Calculated properties

[r2SCAN+rVV10] clean TiN(100), B atom (in B2H5; bonded to 4 H and B) of the adsorbed product of the step B2H6 → H* + B2H5* (B2H6 dissociates at its B-H bond), coverage 0.86 per nm² (remark: the product may have lower forms): smallest bond length d(B–H) = 1.19 Å, longest B-H bond distance = 1.33 Å, d(B–B) = 1.75 Å, height z (z = 0 at the top heavy atom of the adsorbate-free surface) = 3.8 Å
[r2SCAN+rVV10] hydroxylated wurtzite ZnO(0001) surface with 5.6 OH per nm² in bridge sites, B atom (in B2H6; bonded to 3 H, and to O of the surface) of reacted B2H6 (rearranged), coverage 0.92 per nm² (remark: the slab has an unscreened polarization field; other products may be lower): smallest bond length d(B–H) = 1.20 Å, longest B-H bond distance = 1.34 Å, adsorbate–substrate bond distance d(B–O) = 1.42 Å, height z (z = 0 at the top heavy atom of the adsorbate-free surface) = 1.1 Å